| formula | space group | method | real part of the dielectric constant at a wavelength of 633 nm | imaginary part of the dielectric constant at a wavelength of 633 nm |
|---|---|---|---|---|
| ZrNi2P2 | I4/mmm | r²SCAN | 0.26 | 20 |
| TiVCAs | P6_3mc | r²SCAN | -0.16 | 22 |
| Ti2PdAuAl2 | P-6m2 | r²SCAN | -0.84 | 21 |
| Ca5IrAu2 | Pbam | r²SCAN | -4.9 | 12 |